An O atom (bonded to 2 Ga and 1 Zn; 2.76 Å from the defect) (the higher in shift of 2 such) at an O vacancy (charge 0; the missing O was bonded to 1 In and 2 Ga; nearest metals Ga at 1.6 Å, Ga at 1.8 Å, In at 2.5 Å, Ga at 3.0 Å and Zn at 3.2 Å) in a-In–Ga–Zn–O with cation ratio In:Ga:Zn = 1:3:2 was studied in r²SCAN (remark: not checked against measurements; a learned potential made the glass; with the core hole its sign may differ), where its O 1s binding energy shift in the initial-state approximation, relative to the O mean in the pristine film equals 0.36 eV and its initial-state O 1s core-level binding energy shift relative to the same atom in the defect-free structure equals 0.21 eV.
The magnesium–silicon complex (Mg(Zr)–Si(Zr)) in monoclinic zirconium oxide [P2_1/c] (charge -1, spin 1/2, about C1 symmetry, nucleus: Zr with 7 O at 2.09 to 2.19 Å, 2.09 Å from the atom with the most spin) was studied in PBEsol on HSE06 geometries (remark: this charge is never the stable one; the isotropic part is numerically unsure by about 3 MHz; the isotropic part lacks core polarization), where its isotropic ⁹¹Zr HFCC equals 10.8 MHz.
Within HSE06, the hafnium–lithium complex (Hf(Ga)–Li(Ga)) in β-gallia [C2/m] (ground-state configuration in each charge state) (remark: not checked against measurements) is found to have an acceptor ionization energy (0/−) of 1.15 eV, a pressure derivative of the (0/-1) level position above the valence-band maximum of -1 meV/GPa and a ∂(E_CBM − ε(0/-1))/∂P of 47 meV/GPa.
polar orthorhombic (Pca21) HfO2 with Gd on 6.25% of the cation sites and compensating vacancies on 1.56% of the O sites ((111) film at +3% biaxial strain, one quasi-random Hf30Gd2O63 cell, uniform polarization reversal through the tetragonal structure) was studied in r²SCAN (remark: the same calculation in r2SCAN+rVV10 missed its lab check; the tetragonal structure is no minimum here, so the path may pass by others; real films switch at far lower fields), where its ideal coercive field from the steepest point of the switching energy profile, forward equals 16.8 MV/cm and its intrinsic coercive field from the maximum slope of the switching path, backward equals 3.6 MV/cm.
the surface reaction SiH4_ads → SiH3_ads + H_ads on Ru(0001) with 6.9 × 10¹⁴ cm⁻² of preadsorbed Cl (1.02 nm² of surface per periodic cell) was studied in harmonic transition-state theory on optB88-vdW//rev-vdW-DF2 (remark: the same calculation in rev-vdW-DF2 missed its lab check on clean surfaces' barriers; any barrier to entering the layer is left out), where its log10 of the reactive sticking coefficient at 300 °C, neglecting site blocking by the layer equals 0.0.
Within BEEF-vdW on rev-vdW-DF2 geometries, an ordered monolayer of the thiol C11H24OS (R-SH → RS* + H*, R = 11-hydroxyundecyl, H* on a surface anion) on pristine AlN(10-10) (Γ = 3.24 molecules nm⁻², 1/cell) (remark: this kind of calculation missed its lab check; such changes were mostly too negative) is found to have a WF shift vs. uncoated substrate (flat-band vacuum-level step) of -1.61 eV.
Within r²SCAN, amorphous SnO2 (remark: a learned potential made the glass; this method missed its lab check) is found to have a density of 6.41 g/cm³.
the gas-phase reaction MoCp2 + SiH3NHSiH3 → MoH(N(SiH3)2)Cp2 (second reactant: a molecular model of an imide bridge; surface modeled: silicon nitride) was studied in ωB97X-D3(BJ), where its standard entropy of activation at 298 K (p° = 1 bar) on the triplet surface with respect to infinitely separated reactants equals -168.7 J/(mol K) and its ΔE_ZPE (triplet TS minus separated reactants) equals -3.8 kJ mol⁻¹.
ZnO [P63mc] (wurtzite structure, under a constant hydrostatic pressure of 4 GPa, in tension along [0001], other stresses relaxed, stress and strain counted from the hydrostatic state) was studied in r²SCAN, where its transverse strain ε⊥ orthogonal to [2-1-10] and the load under an applied tensile strain of 15% equals -4.4 %, its transverse strain ε⊥ orthogonal to [2-1-10] and the load under an applied tensile strain of 17.5% equals -4.8 %, its transverse strain ε⊥ orthogonal to [2-1-10] and the load under an applied tensile strain of 18.8% equals -4.7 %, its transverse strain ε⊥ orthogonal to [2-1-10] and the load under an applied tensile strain of 20% equals -4.6 %, its transverse strain ε⊥ orthogonal to [2-1-10] and the load under an applied tensile strain of 21.2% equals -4.2 % and its transverse strain ε⊥ orthogonal to [2-1-10] and the load under an applied tensile strain of 22.5% equals 0.5 %.
Within r²SCAN, an O atom (neighbours Zn at 1.92 Å (which has 4 O), Zn at 2.13 Å (5 O), In at 2.19 Å (6 O), In at 2.24 Å (5 O)) in amorphous indium zinc oxide with an atomic In:Zn ratio of 1:2 (sample 4, generated by quenching, no defect introduced) (remark: not checked against measurements; a learned potential made the glass) is found to have an O 1s binding energy shift in the initial-state approximation, relative to the O mean in the pristine film of 0.08 eV.
Within HSE06, threefold-coordinated Si atom bonded to two Si and one O, close to the HfO2/Si(001) interface (0.6 Å into the Si from interface 2, the lower (001) face of Si against HfO2, total charge 0, reaction: Si• + H2O → Si-OH + H) (remark: one path at one site in one model; the released atom ends up bonded, not free; an end point may not be fully relaxed; the path dips below its start; not checked against measurements) is found to have a relative energy of the initial state (zero: separated neutral dangling bond and H2O gas molecule) of -0.17 eV.
the reaction Co(iPr-dad)2* → Co(CH3CH(CH3)NCHCNCH(CH3)CH3)(iPr-dad)* + H* on Si-terminated CoSi2(111) precovered with 6.1 Co per nm² (1.49 nm² cell, iPr-dad: 1,4-diisopropyl-1,4-diazabutadiene) was studied in harmonic transition-state theory on rev-vdW-DF2 (remark: this method missed its lab check on clean surfaces' barriers; may be too fast, as any rise to the separated fragments isn't counted), where its log10 of the forward rate constant in s⁻¹ at 200 °C equals 13.0, its log10 of the forward rate constant in s⁻¹ at 300 °C equals 13.1, its log10 of the forward rate constant in s⁻¹ at 400 °C equals 13.1 and its reactive sticking coefficient at 300 °C (log10) equals 0.0.
A C atom (in C11H10Co2O5; bonded to O and Co, and to Hf of the surface) of the adsorbed product of the step CCTBA → CO* + C11H10Co2O5* (CCTBA dissociates at its Co-C bond) on bare m-HfO2(-111) surface (at a coverage of 0.76/nm²) was studied in r2SCAN ΔSCF on r2SCAN+rVV10 geometries (remark: not checked against measurements; the product may have lower forms), where its initial-state part of the C 1s shift (relative to C bonded to O and Co in gaseous CCTBA, a mean over 6 such atoms) equals 0.29 eV.
Within LAK on r2SCAN geometries, an O atom (bonded to 2 In and 2 Ga; 3.22 Å from the defect) at an O vacancy (charge 0; the missing O was bonded to 2 In and 2 Ga; nearest metals Ga at 1.6 Å, In at 2.1 Å, Ga at 2.2 Å, In at 2.4 Å and Ga at 3.4 Å) in amorphous indium gallium oxide with an atomic In:Ga ratio of 2:1 (remark: such values missed their lab check; a learned potential made the glass; the structure isn't a minimum in HSE06; the sign means little, as η is near 1) is found to have a ¹⁷O QCC (C_Q) of 2.15 MHz.
interstitial H in amorphous In-Ga-Zn oxide (In:Ga:Zn = 3:1:1) (168-atom sample no. 2) was studied in HISS (remark: a learned potential made the glass; the activation energy is too high, to judge by measurements), where its Em (long-range, from the deepest site), q = +1 equals 1.38 eV.
Within HISS, a Si dangling bond (backed by three O) with added SH near the interface of SiO2 on Si0.75Ge0.25(110) strained to Si (distance from interface 2 into the amorphous SiO2: 4.3 Å) (remark: one site in one model; the site was built around H, so may be tight; a lower structure may be missing; not checked against measurements) is found to have a dissociation energy into the defect plus a free SH radical (positive if bound), charge 0 conserved of 3.74 eV, a binding energy (positive if bound) relative to a free SH radical, Fermi level at the VBM of Si0.75Ge0.25 of 2.95 eV, a binding energy (positive if bound) relative to a free SH radical, Fermi level at mid-gap of Si0.75Ge0.25 of 3.53 eV and a SH dissociation energy to the free SH radical, Fermi level at the conduction-band edge of Si0.75Ge0.25 of 3.74 eV.
Within r²SCAN, the Te vacancy at the Cd core of the 30° Shockley partial in CdTe [F-43m] (Burgers vector 1/6⟨112⟩, line along ⟨110⟩, glide plane (111), core structure: glide set, unreconstructed, one defect per 18.5 Å of line) (remark: this method missed its lab check in Si) is found to have an Eb to the dislocation (Eb > 0 attractive), EF − E_VBM = 0.36 eV of -0.12 eV and an Eb to the dislocation (Eb > 0 attractive), EF − E_VBM = 1.12 eV of 0.96 eV.
An O atom (bonded to 1 In and 3 Zn; 3.09 Å from the defect) at interstitial H (charge -1; as H on metal; nearest metals Zn at 1.6 Å, Zn at 1.9 Å, Zn at 2.1 Å, Zn at 3.0 Å and Zn at 3.1 Å) in amorphous indium zinc oxide with an atomic In:Zn ratio of 1:5 was studied in r²SCAN (remark: not checked against measurements; a learned potential made the glass; usually not the lowest form at this charge; without the cell's charged background, about 0.2 eV higher per unit of positive charge; with the core hole its sign may differ), where its O 1s binding energy shift in the initial-state approximation, relative to the O mean in the pristine film equals 0.22 eV and its initial-state O 1s core-level binding energy shift relative to the same atom in the defect-free structure equals 0.09 eV.
Within r2SCAN molecular dynamics, the recoil ejection of SiCl from the surface of Si0.5Ge0.5(100)-2×1:H (one per dimer atom) after H→Cl exchange at 3.3 per nm² (collective outward surface-normal kick of SiCl, 2 Si-Si and 1 Si-Ge substrate bonds, Si 2.00 Å below the highest atom, 1.22 nm² cell, 0 K) (remark: not checked against measurements) is found to have an outward translational energy of desorbed SiCl (estimated, 9.558 eV recoil) of 0.78 eV.
A C atom (in C2H5Zn; bonded to 2 H, C and Zn) of the adsorbed product of the step ZnEt2 → ZnEt* + Et* on clean TiN(100) surface (at a coverage of 0.86/nm²) was studied in PBEsol ΔSCF on r2SCAN+rVV10 geometries (remark: its lab check passed, but had no case like this; the product may have lower forms), where its C 1s core-level binding energy (CLBE, Fermi-level reference, aligned to one measured peak) equals 283.98 eV.
Within B2GP-PLYP-D3(BJ)//ωB97X-D3(BJ), the gas-phase dissociative electron attachment e⁻ + Sb(OH)(OiPr)2 → Sb(OH)(OiPr)⁻ + OiPr (remark: not checked against measurements) is found to have a reaction threshold energy from thermochemistry at 0 K of 2.31 eV.
an extra Ar atom in amorphous TiN (in one cell, at the most stable site, with nearby atoms Ti 2.44, Ti 2.61, Ti 2.64, N 2.69 Å away, without zero-point energy) was studied in RPBE on rescaled r2SCAN geometries (remark: not checked against measurements; the glass itself settled at a site, which makes this unsure; a most stable site has a host atom moved to another place, and a lower one may have been missed; a learned potential made the glass), where its lowest solution energy per atom vs. Ar gas equals 2.77 eV.
Within r²SCAN, an O atom (bonded to 1 In and 2 Ga; 3.60 Å from the defect) at interstitial H (charge -1; as a hydroxyl; nearest metals Ga at 2.6 Å, In at 2.7 Å, Ga at 2.8 Å, Ga at 3.1 Å and Ga at 3.2 Å) in amorphous indium gallium oxide with an atomic In:Ga ratio of 1:5 (remark: such values missed their lab check; a learned potential made the glass; metals trap two of the electrons, and in HSE06 such forms are almost never as stable as charge +1; includes a lasting rearrangement of the glass) is found to have a ¹⁷O QCC (C_Q) of 4.55 MHz and an asymmetry parameter η of the electric field gradient tensor of 0.28.
Within LAK on r2SCAN geometries, an O atom (bonded to 4 In; 3.84 Å from the defect) at an O vacancy holding two H (charge +2; as one H on metal and a hydroxyl; the missing O was bonded to 3 In and 1 Zn; nearest metals In at 2.1 Å, In at 2.1 Å, In at 2.6 Å, Zn at 2.9 Å and In at 3.2 Å) in amorphous indium zinc oxide with an atomic In:Zn ratio of 2:1 (remark: such values missed their lab check; a learned potential made the glass; the sign means little, as η is near 1) is found to have a ¹⁷O QCC (C_Q) of -1.67 MHz.